| Crystal | System | Method | Remark | Reaction energy (each species adsorbed separately) [eV] |
|---|---|---|---|---|
| cleavage of acac* into CH3C(O)CHC(CH2)O* and H* on Ni/Si-terminated NiSi(111) | acac: acetylacetonate | optB88-vdW//rev-vdW-DF2 | not checked against measurements | -0.24 |
| BH* → B* + H* on B-precovered Mo(110) (23.2 B atoms/nm²) | A = 1.12 nm² | RPBE//rev-vdW-DF2 | not checked against measurements | -0.41 |